Computed values

Within HSE, a Si dangling bond (backed by three Si) near the interface of SiO2 on Si(001) (0.8 Å into the Si from interface 2, Fermi level at the VBM of Si, against H2 molecules) (remark: one site in one model; not checked against measurements) is found to have a defect formation energy with the hydrogen-passivated site as the starting structure, charge +1 of 1.26 eV, a defect formation energy with the hydrogen-passivated site as the starting structure, charge 0 of 1.15 eV and a defect formation energy with the hydrogen-passivated site as the starting structure, charge -1 of 1.97 eV.